DFT results

[GGA-PBEsol] ordered GeTe0.5S0.5 (space group Pm): GeTe–GeS mixing energy (R3m endmembers as reference) = 57.56 meV atom⁻¹